Simulation summary

InAlPSb (space group Pmm2, No. 25), neutral antisite indium on the antimony sublattice, 32-atom cell, from the pure elements / r²SCAN / formation energy: 1.62 eV
ZrTi2H3 (space group Ama2), neutral Ti-on-Zr antisite, 24-atom cell, from the pure elements / GGA-PBE / formation energy: 0.14 eV